Calculations on the conversion of H<sub>2</sub>O and SiH(OH)(SiH<sub>3</sub>)<sub>2</sub> to Si(OH)<sub>2</sub>(SiH<sub>3</sub>)<sub>2</sub> and H<sub>2</sub> in an aqueous medium (un-ionized molecules at 1 M in pure water, without explicit solvation) with LC-ωPBE-D3(BJ)/SMD//B3LYP-D4 (remark: checked against only a few measurements) yield a Δ<sub>r</sub>G(25 °C) of -69.2 kJ mol⁻¹.
Calculations on the reaction Si(CH<sub>3</sub>)<sub>3</sub>(OSi(OH)<sub>3</sub>) + HF → SiF(CH<sub>3</sub>)<sub>3</sub> + Si(OH)<sub>4</sub> in aqueous solution (un-ionized molecules at 1 M in pure water, without explicit solvation) with ωB97M-V/C-PCM//B3LYP-D4 (remark: checked against only a few measurements) yield a Δ<sub>r</sub>G(25 °C) of -35.7 kJ mol⁻¹.
With ωB97M-V/SMD//B3LYP-D4, we obtain for the conversion of HF and GeH(OH)(GeH<sub>3</sub>)<sub>2</sub> to GeH<sub>4</sub> and GeHF(OH)(GeH<sub>3</sub>) in an aqueous medium (un-ionized molecules at 1 M in pure water, without explicit solvation) (remark: checked against only a few measurements; the continuum hydrates HF too weakly) a Δ<sub>r</sub>G(25 °C) of -50.6 kJ mol⁻¹ and a Δ<sub>r</sub>E (electronic) of -41.5 kJ mol⁻¹.
Calculations on the formation of Si(OH)<sub>3</sub>(OP(O)(OH)<sub>2</sub>) and BH<sub>2</sub>(NH<sub>2</sub>) from Si(OH)<sub>3</sub>(NHBH<sub>2</sub>) and H<sub>3</sub>PO<sub>4</sub> in water (un-ionized molecules at 1 M in pure water, without explicit solvation) with ωB97M-V/SMD//B3LYP-D4 (remark: checked against only a few measurements) yield a Δ<sub>r</sub>G(25 °C) of -50.0 kJ mol⁻¹ and a Δ<sub>r</sub>E (electronic) of -56.9 kJ mol⁻¹.
With LC-ωPBE-D3(BJ)/SMD//B3LYP-D4, we obtain for the conversion of HBr and Te(GeH<sub>3</sub>)(GeH<sub>2</sub>OH) to TeH(GeH<sub>3</sub>) and GeH<sub>2</sub>Br(OH) in an aqueous medium (un-ionized molecules at 1 M in pure water, without explicit solvation) (remark: checked against only a few measurements) a Δ<sub>r</sub>G(25 °C) of -24.8 kJ mol⁻¹.
With r2SCAN-D4/SMD//B3LYP-D4, we obtain for the conversion of Cl<sub>2</sub> and In(OH)<sub>2</sub>(PH<sub>2</sub>)(H<sub>2</sub>O) to PH<sub>2</sub>Cl and InCl(OH)<sub>2</sub>(H<sub>2</sub>O) in an aqueous medium (un-ionized molecules at 1 M in pure water, without explicit solvation) (remark: checked against only a few measurements) a Δ<sub>r</sub>G(25 °C) of -250.7 kJ mol⁻¹.
With LC-ωPBE-D3(BJ)/SMD//B3LYP-D4, we obtain for the aqueous reaction H2O2 + H16OSi10 (SMILES O[Si]12[SiH2][SiH]3[SiH2][SiH]([SiH2][SiH]([SiH2]3)[SiH2]1)[SiH2]2) → H2O + H16O2Si10 (SMILES O[Si]12O[SiH2][SiH]3[SiH2][SiH]([SiH2][SiH]([SiH2]3)[SiH2]1)[SiH2]2) (undissociated molecules at 1 mol/L in pure water, no explicit solvent) (remark: checked against only a few measurements) a Δ<sub>r</sub>G(25 °C) of -488.0 kJ mol⁻¹.
With PBE0-D3(BJ)/SMD//B3LYP-D4, we obtain for the conversion of Br<sub>2</sub> and InCl<sub>2</sub>(PH<sub>2</sub>)(H<sub>2</sub>O) to PH<sub>2</sub>Br and InBrCl<sub>2</sub>(H<sub>2</sub>O) in an aqueous medium (un-ionized molecules at 1 M in pure water, without explicit solvation) (remark: checked against only a few measurements) a Δ<sub>r</sub>G(25 °C) of -172.2 kJ mol⁻¹.
With r2SCAN-D4/SMD//B3LYP-D4, we obtain for the conversion of HOCl and Si(OH)(SiH<sub>3</sub>)<sub>3</sub> to HCl and Si(OH)(SiH<sub>3</sub>)<sub>2</sub>(OSiH<sub>3</sub>) in an aqueous medium (un-ionized molecules at 1 M in pure water, without explicit solvation) (remark: checked against only a few measurements) a Δ<sub>r</sub>G(25 °C) of -421.9 kJ mol⁻¹.
With ωB97M-V/C-PCM//B3LYP-D4, we obtain for the conversion of H<sub>2</sub>O and Zr(OH)<sub>3</sub>(NH<sub>2</sub>) to NH<sub>3</sub> and Zr(OH)<sub>4</sub> in an aqueous medium (un-ionized molecules at 1 M in pure water, without explicit solvation) (remark: checked against only a few measurements) a Δ<sub>r</sub>G(25 °C) of -80.5 kJ mol⁻¹.
With PBE0-D3(BJ)/SMD//B3LYP-D4, we obtain for the aqueous substitution reaction between H<sub>3</sub>PO<sub>4</sub> and SiF<sub>3</sub>(OAs(OH)<sub>2</sub>) yielding SiF<sub>3</sub>(OP(O)(OH)<sub>2</sub>) and As(OH)<sub>3</sub> (un-ionized molecules at 1 M in pure water, without explicit solvation) (remark: checked against only a few measurements) a Δ<sub>r</sub>G(25 °C) of 19.0 kJ mol⁻¹.
Calculations on the conversion of NH<sub>2</sub>OH and SiF(NH<sub>2</sub>)<sub>2</sub>(NHSiH<sub>3</sub>) to SiF(NH<sub>2</sub>)<sub>2</sub>(ONH<sub>2</sub>) and SiH<sub>3</sub>(NH<sub>2</sub>) in an aqueous medium (un-ionized molecules at 1 M in pure water, without explicit solvation) with LC-ωPBE-D3(BJ)/SMD//B3LYP-D4 (remark: checked against only a few measurements) yield a Δ<sub>r</sub>G(25 °C) of -20.2 kJ mol⁻¹.
Calculations on the conversion of HF and Si(OH)(OSiH<sub>3</sub>)<sub>2</sub>(NHSiH<sub>3</sub>) to SiH<sub>3</sub>(OH) and SiF(OH)(OSiH<sub>3</sub>)(NHSiH<sub>3</sub>) in an aqueous medium (un-ionized molecules at 1 M in pure water, without explicit solvation) with PBE0-D3(BJ)/SMD//B3LYP-D4 (remark: checked against only a few measurements; the continuum hydrates HF too weakly) yield a Δ<sub>r</sub>G(25 °C) of -26.6 kJ mol⁻¹.
With PBE0-D3(BJ)/SMD//B3LYP-D4, we obtain for the conversion of H<sub>2</sub>O<sub>2</sub> and Si(OH)<sub>3</sub>(AsH<sub>2</sub>) to H<sub>2</sub>O and Si(OH)<sub>3</sub>(OAsH<sub>2</sub>) in an aqueous medium (un-ionized molecules at 1 M in pure water, without explicit solvation) (remark: checked against only a few measurements) a Δ<sub>r</sub>G(25 °C) of -377.6 kJ mol⁻¹.
With DLPNO-CCSD(T)/CBS//B3LYP-D4 plus ωB97M-V/SMD solvation, we obtain for the conversion of HF and GeCl<sub>2</sub>(OH)(OGeH<sub>3</sub>) to GeH<sub>3</sub>(OH) and GeFCl<sub>2</sub>(OH) in an aqueous medium (un-ionized molecules at 1 M in pure water, without explicit solvation) (remark: checked against only a few measurements; the continuum hydrates HF too weakly) a Δ<sub>r</sub>G(25 °C) of -4.8 kJ mol⁻¹.
Calculations on the aqueous reaction H3PO4 + Zn(OH)(OGa(OH)2(H2O))(H2O)2 → Zn(OH)(OP(O)(OH)2)(H2O)2 + Ga(OH)3(H2O) (un-ionized molecules at 1 M in pure water, without explicit solvation) with LC-ωPBE-D3(BJ)/SMD//B3LYP-D4 (remark: checked against only a few measurements) yield a Δ<sub>r</sub>G(25 °C) of -9.7 kJ mol⁻¹.
With ωB97M-V/C-PCM//B3LYP-D4, we obtain for the conversion of Si(NH<sub>2</sub>)(OSiH<sub>3</sub>)<sub>3</sub> and H<sub>2</sub>O to Si(OH)(NH<sub>2</sub>)(OSiH<sub>3</sub>)<sub>2</sub> and SiH<sub>3</sub>(OH) in an aqueous medium (un-ionized molecules at 1 M in pure water, without explicit solvation) (remark: checked against only a few measurements) a Δ<sub>r</sub>G(25 °C) of 4.9 kJ mol⁻¹.
Calculations on the conversion of H<sub>2</sub>O and Ti(OH)<sub>3</sub>(OTiF<sub>3</sub>) to TiF<sub>3</sub>(OH) and Ti(OH)<sub>4</sub> in an aqueous medium (un-ionized molecules at 1 M in pure water, without explicit solvation) with PBE0-D3(BJ)/SMD//B3LYP-D4 (remark: checked against only a few measurements) yield a Δ<sub>r</sub>G(25 °C) of 16.8 kJ mol⁻¹.
With LC-ωPBE-D3(BJ)/SMD//B3LYP-D4, we obtain for the aqueous reaction HF + H7F2N3Si3 (SMILES F[Si]1(F)N[SiH2]N[SiH2]N1) → SiF3(NHSiH2NHSiH2NH2) (undissociated molecules at 1 mol/L in pure water, no explicit solvent) (remark: checked against only a few measurements; the continuum hydrates HF too weakly) a Δ<sub>r</sub>G(25 °C) of -34.9 kJ mol⁻¹.
Calculations on the aqueous reaction H2O + Si(OH)3(OBF2) → BF2(OH) + Si(OH)4 (undissociated molecules at 1 mol/L in pure water, no explicit solvent) with LC-ωPBE-D3(BJ)/SMD//B3LYP-D4 (remark: checked against only a few measurements) yield a Δ<sub>r</sub>G(25 °C) of -15.6 kJ mol⁻¹.
Calculations on the conversion of SiCl<sub>4</sub> and H<sub>2</sub>O to HCl and SiCl<sub>3</sub>(OH) in an aqueous medium (un-ionized molecules at 1 M in pure water, without explicit solvation) with r2SCAN-D4/SMD//B3LYP-D4 (remark: checked against only a few measurements) yield a Δ<sub>r</sub>G(25 °C) of -27.1 kJ mol⁻¹.
Calculations on the reaction H<sub>2</sub>O + Y(OH)<sub>2</sub>(OHf(OH)<sub>3</sub>)(H<sub>2</sub>O) → Hf(OH)<sub>4</sub> + Y(OH)<sub>3</sub>(H<sub>2</sub>O) in water (un-ionized molecules at 1 M in pure water, without explicit solvation) with r2SCAN-D4/SMD//B3LYP-D4 (remark: checked against only a few measurements) yield a Δ<sub>r</sub>G(25 °C) of 15.1 kJ mol⁻¹.
Calculations on the conversion of H<sub>2</sub>O and GeH(OH)<sub>3</sub> to H<sub>2</sub> and Ge(OH)<sub>4</sub> in an aqueous medium (un-ionized molecules at 1 M in pure water, without explicit solvation) with r2SCAN-D4/SMD//B3LYP-D4 (remark: checked against only a few measurements) yield a Δ<sub>r</sub>G(25 °C) of -22.5 kJ mol⁻¹.
Calculations on the aqueous reaction H2O2 + H16GeSi9 (SMILES [SiH2]1[SiH]2[SiH2][SiH]3[SiH2][SiH]1[SiH2][SiH]([SiH2]2)[GeH2]3) → H2O + H16GeOSi9 (SMILES [O]1[GeH2][SiH]2[SiH2][SiH]3[SiH2][SiH]1[SiH2][SiH]([SiH2]3)[SiH2]2) (un-ionized molecules at 1 M in pure water, without explicit solvation) with ωB97M-V/C-PCM//B3LYP-D4 (remark: checked against only a few measurements) yield a Δ<sub>r</sub>G(25 °C) of -390.8 kJ mol⁻¹.
With LC-ωPBE-D3(BJ)/SMD//B3LYP-D4, we obtain for the aqueous reaction HF + Ge(OH)3(OGeF2(OH)) → GeF3(OH) + Ge(OH)4 (undissociated molecules at 1 mol/L in pure water, no explicit solvent) (remark: checked against only a few measurements; the continuum hydrates HF too weakly) a Δ<sub>r</sub>G(25 °C) of -11.2 kJ mol⁻¹.
Calculations on the aqueous reaction H2O2 + [Si(OH)(BH3)(SiH3)2]⁻ → H2O + [Si(OH)(BH3)(SiH3)(OSiH3)]⁻ (undissociated molecules at 1 mol/L in pure water, no explicit solvent) with ωB97M-V/C-PCM//B3LYP-D4 (remark: checked against only a few measurements) yield a Δ<sub>r</sub>G(25 °C) of -523.8 kJ mol⁻¹.
Calculations on the reaction H<sub>2</sub>O<sub>2</sub> + Y(OH)<sub>2</sub>(OYF(OH)(H<sub>2</sub>O))(H<sub>2</sub>O) → YF(OH)(OOH)(H<sub>2</sub>O) + Y(OH)<sub>3</sub>(H<sub>2</sub>O) in water (un-ionized molecules at 1 M in pure water, without explicit solvation) with PBE0-D3(BJ)/SMD//B3LYP-D4 (remark: checked against only a few measurements) yield a Δ<sub>r</sub>G(25 °C) of 32.5 kJ mol⁻¹.
Calculations on the conversion of HCl and Ga(OH)<sub>2</sub>(SbH<sub>2</sub>)(H<sub>2</sub>O) to GaCl(OH)<sub>2</sub>(H<sub>2</sub>O) and SbH<sub>3</sub> in an aqueous medium (un-ionized molecules at 1 M in pure water, without explicit solvation) with PBE0-D3(BJ)/SMD//B3LYP-D4 (remark: checked against only a few measurements) yield a Δ<sub>r</sub>G(25 °C) of -57.5 kJ mol⁻¹.
With r2SCAN-D4/SMD//B3LYP-D4, we obtain for the aqueous reaction HCl + Sn(OH)3(OGa(OH)2(H2O)) → GaCl(OH)2(H2O) + Sn(OH)4 (undissociated molecules at 1 mol/L in pure water, no explicit solvent) (remark: checked against only a few measurements) a Δ<sub>r</sub>G(25 °C) of -63.1 kJ mol⁻¹.
Calculations on the aqueous reaction H2O + SiH3(OSiH3) → SiH3(OH) + SiH3(OH) (un-ionized molecules at 1 M in pure water, without explicit solvation) with DLPNO-CCSD(T)/CBS//B3LYP-D4 plus ωB97M-V/SMD solvation (remark: checked against only a few measurements) yield a Δ<sub>r</sub>G(25 °C) of 8.7 kJ mol⁻¹.
With ωB97M-V/C-PCM//B3LYP-D4, we obtain for the conversion of H<sub>2</sub>O<sub>2</sub> and Si(SiH<sub>3</sub>)<sub>2</sub>(OSiH<sub>3</sub>)<sub>2</sub> to H<sub>2</sub>O and Si(SiH<sub>3</sub>)(OSiH<sub>3</sub>)<sub>3</sub> in an aqueous medium (un-ionized molecules at 1 M in pure water, without explicit solvation) (remark: checked against only a few measurements) a Δ<sub>r</sub>G(25 °C) of -550.9 kJ mol⁻¹.
With r2SCAN-D4/SMD//B3LYP-D4, we obtain for the aqueous reaction H2O2 + GeH3(GeH3) → H2O + GeH2(OH)(GeH3) (undissociated molecules at 1 mol/L in pure water, no explicit solvent) (remark: checked against only a few measurements) a Δ<sub>r</sub>G(25 °C) of -349.3 kJ mol⁻¹.